| Crystal | Space group | Functional | Result |
|---|---|---|---|
| Zr2TiSi2 | P4/mbm, No. 127 | r2SCAN meta-GGA | mean Bader charge on zirconium atoms 1.26 e; mean Bader charge on titanium atoms 0.93 e; mean Bader charge on silicon atoms -1.72 e |
| NaLiPuCl6 | P-31c, No. 163 | r2SCAN+rVV10 | volume 25 A^3/atom |
| Mo6PtGe | Pm-3, No. 200 | r2SCAN meta-GGA | compression modulus 269 GPa |
| Ca3YZr2N6 | C2/m | r2SCAN meta-GGA | real permittivity ε′ at 633 nm 8.9; dielectric loss factor ε″ at 633 nm wavelength 3.7 |